At the r2SCAN+rVV10//rev-vdW-DF2 level, the reaction Ir(C2H4)2(Cp)* → Ir(C2H4)(Cp)* + C2H4* on Ir(111) precovered with 1.2 (Cp) per nm² (1.61 nm² cell) (remark: the same calculation in rev-vdW-DF2 missed its lab check on clean surfaces' barriers; no saddle was found on the path) shows an energy barrier of the proposed pathway from the adsorbed reactant of 1.58 eV and an energy of the highest point on the proposed path relative to the gas-phase reactant of 0.51 eV.
At the rev-vdW-DF2 level, dissociation of adsorbed SiH3OCH(CH3)2 into adsorbed CH3CH(CH3)O and SiH3 on Si/Ti-terminated C54-TiSi2(131) (axis setting a < b < c) (remark: this method missed its lab check; no saddle, as the path falls straight to the products; the top lies below the separated reactants or products) shows an energy barrier of the proposed pathway from the adsorbed reactant of -0.02 eV and an energy of the highest point on the proposed path relative to the gas-phase reactant of -1.94 eV.